Computed values

Q: What does an independent-particle absorption spectrum (r2SCAN, shifted to HSE06's gap) give for Ba7Be2O6Te3 (space group R-3m)?
A: The optical birefringence at 589 nm is 0.033, the index of refraction at 589 nm is 2.16 and the theoretical blueshift of the optical absorption onset from the electronic band gap is 0.18 eV.

Task: estimate the HSE result for F4 O3 Ta2 (space group #63) (remark: without LO-TO splitting).
Answer: highest-frequency Γ mode without LO–TO splitting 1020 cm⁻¹